{"formula": "Ge(111), with one H on each top Ge atom, after replacing 7.2 H per nm² by I", "case": "reaction H(surface) + HI(g) → I(surface) + H2(g), 1.25 nm² cell", "xc": "HSE06//r2SCAN+rVV10", "remark": "r2SCAN+rVV10 missed its lab check on metals", "mean reaction energy between zero coverage and this coverage [eV]": -0.52, "avg. reaction energy, initial coverage 4.8 nm⁻², final coverage as stated [eV]": -0.24}
{"formula": "initially unpassivated NiAl(110) with oxygen adsorbed to an areal density of 13.0 atoms/nm²", "case": "reaction H2O(g) → O(surface) + H2(g), in-plane supercell area: 0.92 nm2", "xc": "rev-vdW-DF2//r2SCAN+rVV10", "remark": "r2SCAN+rVV10 missed its lab check; a rebuilt layer, which a real surface needn't reach; r2SCAN+rVV10's magnetism here may be an artefact", "mean reaction energy between zero coverage and this coverage [eV]": -1.51}
{"formula": "fluorinated MgO(111) surface (13.1 bridging F/nm²) after substitution of 2.2 O/nm² with 2 F per O", "case": "reaction O(surface) + 2 HF(g) → 2 F(surface) + H2O(g), in-plane supercell area: 0.92 nm2", "xc": "HSE06//r2SCAN+rVV10", "remark": "not checked against measurements; a rebuilt layer, which a real surface needn't reach", "mean reaction energy between zero coverage and this coverage [eV]": -0.84, "avg. reaction energy, initial coverage 1.1 nm⁻², final coverage as stated [eV]": -1.50}
{"formula": "Cl/Pt(111) with 7.5 Cl atoms nm⁻² adsorbed on the originally clean surface", "case": "reaction Cl(g) → Cl(surface), in-plane supercell area: 0.80 nm2", "xc": "r2SCAN+rVV10", "remark": "this method missed its lab check; r2SCAN+rVV10's magnetism here may be an artefact", "mean reaction energy between zero coverage and this coverage [eV]": -2.81}
{"formula": "initially bare Al(111), after adsorbing 1.2 H per nm²", "case": "reaction H(g) → H(surface), 0.83 nm² cell", "xc": "RPBE//r2SCAN+rVV10", "remark": "r2SCAN+rVV10 missed its lab check", "mean reaction energy between zero coverage and this coverage [eV]": -1.93}
{"formula": "H-passivated Si(111) (one H per top Si atom) in which 2.6 H/nm² have been swapped for F", "case": "reaction H(surface) + HF(g) → F(surface) + H2(g), in-plane supercell area: 1.15 nm2", "xc": "RPBE//r2SCAN+rVV10", "remark": "r2SCAN+rVV10 missed its lab check on metals", "mean reaction energy between zero coverage and this coverage [eV]": -0.84, "avg. reaction energy, initial coverage 0.9 nm⁻², final coverage as stated [eV]": -0.83}
{"formula": "F/Ir(111) with 7.9 F atoms nm⁻² adsorbed on the originally clean surface", "case": "reaction F(g) → F(surface), in-plane supercell area: 0.76 nm2", "xc": "rev-vdW-DF2//r2SCAN+rVV10", "remark": "r2SCAN+rVV10 missed its lab check", "mean reaction energy between zero coverage and this coverage [eV]": -3.59}
{"formula": "initially bare TiN(100), after adsorbing 5.6 O per nm²", "case": "reaction O(g) → O(surface), 0.71 nm² cell", "xc": "rev-vdW-DF2//r2SCAN+rVV10", "remark": "not checked against measurements; a rebuilt layer, which a real surface needn't reach", "mean reaction energy between zero coverage and this coverage [eV]": -6.21}